Computed values

Calculations on a slab model of the (001) surface of In₂HfO₅ (with a thickness of about 11 Å, orientation given in the ordered crystal's own axes) with TASK yield an IP of 6.16 eV.